amorphous SiO2 of low density, reaction Si-O + HCl → Si-Cl + H-O of one molecule with one Si-O bond, at one 1.63 Å bond picked as typical, with the attacked Si bonded to 4 O, and the leaving O to 2 Si at an angle of 127° to the bond, in the product by r²SCAN+rVV10 (remark: the glass is a bond-switching model) → atoms-in-molecules (AIM) charge on the Si undergoing attack 3.19 e, net atomic charge of the leaving O from Bader analysis -1.49 e, net Bader charge on the reacting molecule's Cl -0.74 e, Bader charge of the transferred hydrogen 0.66 e
Hf2Si2O5N2 glass, reaction Si-N + H2 → Si-H + H-N of one molecule with one Si-N bond, at one 1.74 Å bond picked as typical, with the attacked Si bonded to 1 O and 3 N, and the leaving N to 2 Si and 1 Hf at angles of 91° and 138° to the bond, with the molecule beside it, before it reacts by r²SCAN+rVV10 (remark: a learned potential made the glass) → atoms-in-molecules (AIM) charge on the Si undergoing attack 3.12 e, net atomic charge of the leaving N from Bader analysis -2.10 e, Bader charge q of the attacking H from the incoming molecule 0.07 e, Bader charge of the transferred hydrogen -0.08 e
a-SiC:H (42 at.% H, Si40C44H60), reaction Si-CH3 + HBr → Si-Br + CH4 of one molecule with one Si-CH3 bond, at one 1.87 Å bond picked for a low transition state, with the attacked Si bonded to 1 H and 3 C, and the leaving C to 3 H and 1 Si at angles of 107°, 112° and 114° to the bond, at the transition state by r²SCAN+rVV10 (remark: the glass is a bond-switching model; a higher saddle may lie on the way) → atoms-in-molecules (AIM) charge on the Si undergoing attack 2.65 e, net atomic charge of the leaving C from Bader analysis -0.54 e, net Bader charge on the reacting molecule's Br -0.65 e, Bader charge of the transferred hydrogen 0.23 e
amorphous SiOCN with 11% H (modelled as Si40O40N18C10H14), reaction Si-N + CH3OH → Si-OCH3 + H-N of one molecule with one Si-N bond, at one 1.74 Å bond picked as typical, with the attacked Si bonded to 2 O and 2 N, and the leaving N to 3 Si at angles of 107° and 124° to the bond, at the transition state by r²SCAN+rVV10 (remark: the glass is a bond-switching model) → atoms-in-molecules (AIM) charge on the Si undergoing attack 3.17 e, net atomic charge of the leaving N from Bader analysis -2.21 e, net Bader charge on the reacting molecule's O -1.27 e, Bader charge of the transferred hydrogen 0.56 e
a-Si:H with C_H = 10 at.% (simulation cell: H12Si108), reaction Si-Si + HCl → Si-Cl + H-Si of one molecule with one Si-Si bond, at one 2.29 Å bond picked for a low transition state, with the attacked Si bonded to 4 Si, and the leaving Si to 4 Si at angles of 62°, 111° and 138° to the bond, before the molecule comes by r²SCAN+rVV10 (remark: a learned potential made the glass) → atoms-in-molecules (AIM) charge on the Si undergoing attack -0.11 e, net atomic charge of the leaving Si from Bader analysis -0.19 e
Zn2SiO4 glass, reaction Si-O + H2 → Si-H + H-O of one molecule with one Si-O bond, one Si–O site (1.62 Å) chosen for a low transition state, Si attacked and bonded to 4 O, O leaving and bonded to 1 Si and 2 Zn at 120° and 141° to the bond, measured in the product by r²SCAN+rVV10 (remark: a learned potential made the glass; other bonds change too; reducing the cations instead may be far more favourable; the attacked bond doesn't fully break) → atoms-in-molecules (AIM) charge on the Si undergoing attack 3.16 e, net atomic charge of the leaving O from Bader analysis -1.43 e, Bader charge q of the attacking H from the incoming molecule -0.63 e, Bader charge of the transferred hydrogen 0.66 e
amorphous SiO_x (x = 1.5) in a supercell of composition Si44O66, reaction Si-O + H2 → Si-H + H-O of one molecule with one Si-O bond, at one 1.66 Å bond picked for a low transition state, with the attacked Si bonded to 3 O and 1 Si, and the leaving O to 2 Si at an angle of 121° to the bond, in the product by r²SCAN+rVV10 (remark: the glass is a bond-switching model) → atoms-in-molecules (AIM) charge on the Si undergoing attack 2.76 e, net atomic charge of the leaving O from Bader analysis -1.46 e, Bader charge q of the attacking H from the incoming molecule -0.65 e, Bader charge of the transferred hydrogen 0.66 e
amorphous SiO_x (x = 1.75) in a supercell of composition Si40O70, reaction Si-Si + NH3 → Si-NH2 + H-Si of one molecule with one Si-Si bond, transition state, at a typical 2.31 Å Si–Si bond, attacked Si bonded to 3 O and 1 Si, leaving Si to 3 O and 1 Si at 104°, 112° and 113° to the bond by r²SCAN+rVV10 (remark: the glass is a bond-switching model; other bonds change too) → atoms-in-molecules (AIM) charge on the Si undergoing attack 2.96 e, net atomic charge of the leaving Si from Bader analysis 2.44 e, net Bader charge on the reacting molecule's N -1.42 e, Bader charge of the transferred hydrogen -0.03 e